Computed values

- reaction Mo(CH2CHCH2)Cp(CO)2* → Mo(cyclo[CCHCHCHCH])(CH2CHCH2)(CO)2* + H* on Mo(110) precovered with 11.4 H per nm², 1.75 nm² cell: harmonic transition-state theory on r²SCAN+rVV10//rev-vdW-DF2 (remark: the same calculation in rev-vdW-DF2 missed its lab check on clean surfaces' barriers; may be too fast, as any rise to the separated fragments isn't counted) log10 of the reaction probability per collision from the gas (300 °C, if the layer doesn't block it) 0.0
- reaction Ru(C6H6)(chd)* → Ru(chd)* + C6H6* on Ru(0001) precovered with 3.8 NH per nm², 1.59 nm² cell, chd: 1,3-cyclohexadiene: harmonic transition-state theory on optB88-vdW//rev-vdW-DF2 (remark: the same calculation in rev-vdW-DF2 missed its lab check on clean surfaces' barriers; the path may rise further; any barrier to entering the layer is left out; only an estimate, as no saddle converged; may be too fast, as any rise to the separated fragments isn't counted) log10 of the reaction probability per collision from the gas (300 °C, if the layer doesn't block it) -3.3